Computed values

Calculations on Si diffusion along the Σ9 (114)[11̄0] symmetric tilt grain boundary in bcc Mo with DFT (r2SCAN) (remark: this method missed its lab check) yield an energy difference between substitutional Si and the most stable state of Si there of 0.00 eV, a relative energy of the substitutional Si–vacancy pair on Mo sites, referenced to the most stable Si state there of 1.56 eV and an excess energy of interstitial or interstitialcy Si over the most favorable Si state there of 1.02 eV. With RPBE, we obtain for Si diffusion along the coincidence interface of Rh(111) with bcc Ta(110) (coincidence lattice with 6:5 surface cells, θ = 19.5°, ε(Ta) = -0.4%, -2.4%) (remark: the same calculation in r2SCAN missed its lab check; an idealized interface) an energy difference between substitutional Si and the most stable state of Si there of 0.00 eV.